{"formula": "interstitial carbon impurity at an asymmetric coincidence boundary (Σ33, 33.6°) with (-2 -13 5)/(-3 -3 2) planes in bcc molybdenum", "case": "stability rank 48 (of 76 sites, from the most stable down) by ML interatomic potential, 0.72 solute atoms per nm² of area", "xc": "r²SCAN", "nearest-neighbor C-Mo distance (shortest) [Å]": 1.95, "Bader charge on the carbon solute [e]": -1.56, "V_Voronoi(C solute) [Å³]": 9.4}